Simulation summary

Formula; Symmetry; System; Functional; Remark; Result
aqueous-phase conversion of [TaOF2(OH)2(H2O)]⁻ to [TaOF2(OH)3]²⁻ with release of H⁺; -; -; r2SCAN-D4/SMD//B3LYP-D4 with 12 explicit outer waters; "the same calculation in ωB97M-V/SMD missed its lab check; the method's mean absolute error on like measurements is 2.6 log units"; pKa at 25 °C 6.9
bare WC(0001), ending in W; -; ordered monolayer of the amine C18H39N (R-NH2 → RNH2*, R = octadecyl), 5.47 molecules per square nanometre, with 2 in the computational cell; rev-vdW-DF2; -; "number of gauche bonds in the tails 0 per cell; mean number of bonds to the surface 1 per molecule; mean bond length from the molecule's N to the surface's W 2.34 Å"
single O atom inserted into amorphous Ru50Ti50; -; in one cell, at the highest saddle of the easiest endless path, with nearby atoms Ti 1.92, Ti 2.00, Ti 2.02, Ru 2.11, Ru 2.19 Å away; r2SCAN meta-GGA; a learned potential made the glass; "Bader charge of O -1.28 e; rough partial volume of O 6.9 Å³; largest displacement of a host atom (one of Ru) 0.61 Å"
SiH3CH3* → SiH2CH3* + H* step on Si-terminated CoSi2(111) at an acetylacetonate (acac) precoverage of 3.4 nm⁻²; -; 1.49 nm² cell, acac: acetylacetonate; harmonic transition-state theory on rev-vdW-DF2; "this method missed its lab check on clean surfaces' barriers; the surface itself rearranges; the layer has a lower arrangement that the search missed"; "log10 of the forward rate constant in s⁻¹ (200 °C) 0.9; log10 of the forward rate constant in s⁻¹ (300 °C) 2.6; log10 of the forward rate constant in s⁻¹ (400 °C) 3.8"
a-In–Ga–Zn–O with cation ratio In:Ga:Zn = 3:1:2; -; "O atom (bonded to 2 In and 2 Ga; 3.58 Å from the defect) at an O vacancy holding two H (charge 0; as two H on metals; the missing O was bonded to 4 In; nearest metals In at 2.1 Å, In at 2.2 Å, In at 2.5 Å, In at 2.5 Å and Ga at 3.6 Å)"; r2SCAN meta-GGA; "not checked against measurements; a learned potential made the glass; with the core hole its sign may differ"; "initial-state O 1s binding-energy shift (relative to its element's mean in the defect-free film) 0.60 eV; initial-state O 1s binding-energy shift (relative to the same atom without the defect) 0.11 eV"
elementary step BH3* + F* ⟶ BH2* + HF* on F-precovered Mo(321) at 10.8 F per nm²; -; simulation cell of 1.11 nm² in the surface plane; harmonic transition-state theory on rev-vdW-DF2; "this method missed its lab check on clean surfaces' barriers; the layer rearranges into a higher form than its reference, and a lower one may exist"; "log10 of the forward rate constant in s⁻¹ (200 °C, per site at unit coverages) 1.8; log10 of the forward rate constant in s⁻¹ (300 °C, per site at unit coverages) 3.9; log10 of the forward rate constant in s⁻¹ (400 °C, per site at unit coverages) 5.4"
Si(100)(2×1) with H–Si–Si–H dimers after taking up 2.5 × 10¹⁴ HF/cm²; -; recoil ejection of H from the surface, single trajectory, H bonded to 1 surface Si atom and 0.31 Å lower than the highest atom, given 3.707 eV of kinetic energy along the outward normal, 1.18 nm² supercell, T = 0 K; r2SCAN molecular dynamics; -; "gain in potential energy (at 2.14 fs) 1.13 eV; gain in potential energy (at 4.96 fs) 2.52 eV; gain in potential energy (at 9.24 fs) 3.14 eV; gain in potential energy (at 15.34 fs) 3.39 eV"
aqueous cleavage of the Al-O bond of [AlF2(H2O)3-OH2]⁺ by water; -; extra explicit H2O: 3, medium: pure water, reaction: water exchange; LC-ωPBE-D3(BJ)/SMD//B3LYP-D4; "this method missed its lab check; ωB97M-V's barriers on metals are below measured ones"; "Gibbs energy barrier at 25 °C (largest rise from the reactants or any minimum reached first) 37.7 kJ/mol; log10 of the Eyring rate per bond in s⁻¹ (25 °C, in pure water) 6.2"
Ti2CN; I4_1/amd, #141; cadmium diffusing by the vacancy mechanism, atomically ordered alloy, impurity substituting for titanium and paired with a vacant titanium site; r2SCAN meta-GGA; not checked against measurements; solute-vacancy binding energy (positive if they attract) 0.03 eV
amorphous In-Zn oxide (In:Zn = 5:1); -; "In atom (bonded to 5 O; to 6 O without the defect; 3.61 Å from the defect) at interstitial H (charge -1; as a hydroxyl; nearest metals In at 2.6 Å, In at 2.7 Å, In at 2.7 Å, In at 3.0 Å and In at 3.1 Å)"; r2SCAN meta-GGA; "not checked against measurements; a learned potential made the glass; it may ionize in a larger cell; metals trap two of the electrons, and in HSE06 such forms are almost never as stable as charge +1; includes a lasting rearrangement of the glass; without the cell's charged background, about 0.2 eV higher per unit of positive charge; with the core hole its sign may differ"; "initial-state In 1s binding-energy shift (relative to its element's mean in the defect-free film) 0.11 eV; initial-state In 1s binding-energy shift (relative to the same atom without the defect) 0.07 eV"
a-InGaZnO4 (6.9 OH/nm²); -; "band of the bend of OH bonded to two Zn (mixed with the bend of OH bonded to Ga and In; the lower in wavenumber of 2 such; one mode per cell) at the reacting site after the step O-H* + O-WF5* → (O)2WF4* + HF (earlier: WF6 binds at O-H and loses F as HF), lateral cell size 1.2 nm²"; DFT (PBEsol); "not checked against measurements; one small patch, and a learned potential made the glass; the product may have lower forms; rough, from few k-points"; infrared intensity (per cell, summed over both in-plane directions) 13 km/mol
NbB2; P6/mmm; K migration by the vacancy mechanism, on Nb's site, paired with a vacancy of Nb; r2SCAN meta-GGA; "not checked against measurements; the ideal crystal is unstable in this method; activation energies built on it missed their lab check"; "migration barrier (within the (001) plane) 6.14 eV; upper bound on the migration barrier (in all three dimensions) 8.95 eV; top of the highest hop in which the guest moves (above the lowest guest-vacancy pair) 3.17 eV"
amorphous In-Ga-Zn oxide (In:Ga:Zn = 5:1:6); -; "O atom (bonded to 1 In, 1 Ga and 2 Zn; to 1 Ga and 2 Zn without the defect; 2.94 Å from the defect) at interstitial H (charge -1; as H on metal; nearest metals Zn at 1.6 Å, In at 2.0 Å, Zn at 2.4 Å, Zn at 2.6 Å and Zn at 3.2 Å)"; r2SCAN meta-GGA; "such values missed their lab check; a learned potential made the glass; usually not the lowest form at this charge; includes a lasting rearrangement of the glass"; "quadrupole coupling C_Q of ¹⁷O 2.23 MHz; field-gradient asymmetry η 0.34"
H/Si0.5Ge0.5(100)-(2×1) at a coverage of one H on each dimer atom; -; "etch step (*Si)GeH3 → *SiH + GeH2(g) (GeH2 leaving; once the site has reacted with 2 H2), before its 1.53 and 2.40 Å bonds break, the reacting Ge has bonded neighbors H at 1.53, 1.53, 1.54 Å and Si at 2.40 Å, simulation cell area 1.22 nm²"; HSE06-D3(BJ)//r2SCAN+rVV10 with a ωB97M-V cluster correction; "r2SCAN+rVV10 missed its lab check on barriers; a lower path may exist; one random arrangement of the alloy; the products lie above the transition state; the saddle covers only part of the step"; "activation barrier 1.51 eV; overall barrier (largest rise from any state to a later one, desorption included) 1.83 eV"
interstitial B at the coincidence interface of Al3Sc(111) with N-terminated TiN(111); -; one solute atom per 0.87 nm², matched at 1:4 surface cells, rotated by 0°, TiN strained by -3.4% and -3.4%; DFT (PBEsol); "not checked against measurements; an idealized interface, with no sites tried inside the TiN"; segregation energy from an interstitial site in bulk Al3Sc (negative if bound) (most stable site) -0.03 eV
m-ZrO2; -; substitutional hydrogen impurity at the oxygen site (H_O), three-coordinate oxygen site, defect charge -1; r2SCAN meta-GGA; sensitive to a small gap between the defect's levels; "stretching force constant between H and Zr (the nearest Zr) 2.0 eV/Å²; stretching force constant between H and Zr (the 2nd nearest Zr) 2.2 eV/Å²; stretching force constant between H and Zr (the 3rd nearest Zr) 0.8 eV/Å²; stretching force constant between H and O (the nearest O) 1.5 eV/Å²; stretching force constant between H and O (the 2nd nearest O) 0.9 eV/Å²"
m-Hf0.5Zr0.5O2 (001) slab in vacuum (P21/c, 6 cation layers); -; 2×1 cell with Hf and Zr in alternating planes, unpassivated surfaces, 2 Sm replacing Hf and 1 O vacancy per 53-Å² cell, dopants in the outer cation layer at the side with the lower vacuum level before doping; LDA on r2SCAN+rVV10 geometries; not checked against measurements; "solution energy (taking up bixbyite Sm2O3 and giving off monoclinic HfO2) -0.549 eV per Sm; change on doping in the vacuum-level step (face with the higher vacuum level before doping minus face with the lower vacuum level before doping) 1.38 eV"
S-covered Al(100) at a coverage of 0.8 S atoms/nm², starting from the clean surface; -; reaction H2S(g) → S(surface) + H2(g), lateral cell area of 1.27 nm²; r2SCAN+rVV10; this method missed its lab check; mean reaction energy (from zero up to this coverage) -1.60 eV
MgO; Fm-3m; Ag on Mg's site, charge 0, spin 1/2, about D4h symmetry, nucleus: Mg with 6 O at 2.08 to 2.10 Å, 4.22 Å from the atom with the most spin, mean of 2 alike; HSE06 hybrid DFT; the isotropic part lacks core polarization; "isotropic ²⁵Mg hyperfine coupling a -2.44 MHz; axial ²⁵Mg hyperfine coupling b (A∥ = a + 2b) -0.48 MHz"
beta-Ga2O3; C2/m, #12; substitutional potassium impurity at the gallium site (K_Ga), Ga site, CN = 4 (O), d_avg = 1.84 Å, M = 4 μB (q = +2), 3 μB (q = +1), metastable at q = +1; DD-r2SCAN; "the same atoms are lower as another defect; the spin is unsure; the host also self-traps holes; such values missed their lab check"; vertical photoionization energy (hole release from charge +2) 2.44 eV
Al-terminated Al3Ti(110) surface with one Al atom at 5.4 Å depth replaced by Pd; -; -; r2SCAN+rVV10 on rescaled rev-vdW-DF2 geometries; the same calculation in rev-vdW-DF2 missed its lab check on pure metals; substitution energy (Pd taken from solid Pd, Al returned to solid Al) -0.10 eV
3C-SiC; F-43m, #216; native silicon interstitial (Si_i), 3C, q = 0, C_2v; r2SCAN meta-GGA; -; "bond length Si-C (the shortest at the defect) 1.770 Å; net spin moment 0 μB"
Si3N4/Si(111) interface; -; "N atom (bonded to 3 Si at 1.76 to 1.80 Å; 5.1 Å from the defect's centre; 2.9 Å into the amorphous Si3N4 from the other interface) at an N vacancy (charge 0; spin moment 1 μB; 4.2 Å into the amorphous Si3N4 from the interface) in a stack"; r2SCAN ΔSCF on HSE06 geometries; "atoms' shifts narrowly missed their lab check; one small model of the interface; the mean of any spin-split line; atoms move off their sites"; core-level N 1s binding-energy shift (relative to the same atom without the defect) 2.39 eV
gas-phase oxidative addition Ru(Me-amd)2(CO) + CH3CH2I → Ru(Me-amd)2(C2H5)I(CO); -; Me-amd: N,N'-dimethylacetamidinate; transition-state theory with Eckart tunneling on PBE0-D3(BJ)//ωB97X-D3(BJ); "the same calculation in ωB97M-V missed its lab check on rates; may be far slower at low pressure; backside and radical paths weren't searched"; "log10 of the rate constant in cm³ molecule⁻¹ s⁻¹ (100 °C, high-pressure limit) -24.5; log10 of the rate constant in cm³ molecule⁻¹ s⁻¹ (200 °C, high-pressure limit) -22.7; log10 of the rate constant in cm³ molecule⁻¹ s⁻¹ (300 °C, high-pressure limit) -21.5; log10 of the rate constant in cm³ molecule⁻¹ s⁻¹ (400 °C, high-pressure limit) -20.6"